Computed values

Task: estimate the DD-PBE0 on HSE06 geometries result for In on Hf's site next to a vacancy of O in monoclinic HfO2 (space group P21/c) (charge -2, spin 1/2, on the O site with 3 Hf at a mean 2.08 Å, about C1 symmetry, nucleus: Hf with 7 O at 2.04 to 2.26 Å, 3.57 Å from the atom with the most spin) (remark: hardly checked against measurements for such a metal; the orbital term is left out, and may be large; the isotropic part lacks core polarization).
Answer: isotropic component of the ¹⁷⁷Hf hyperfine tensor 10.2 MHz and b(¹⁷⁷Hf) in A∥ = a + 2b -0.34 MHz